Computed values

Compound  Symmetry  Case  Functional  Remark  Formation energy [eV]
CsRbCdHgSb2  P3m1, no. 156  neutral Rb monovacancy (V(Rb)), 24-atom host supercell, chemical potentials taken from the elemental phases  r2SCAN+D3(BJ)-ATM  doubtful: it includes the strain energy of another functional's geometry  2.59
TiSnPt2S8  P3m1, no. 156  neutral Pt monovacancy (V(Pt)) (site 1 of 2), 36-atom host supercell, chemical potentials taken from the elemental phases  rVV10  -  4.31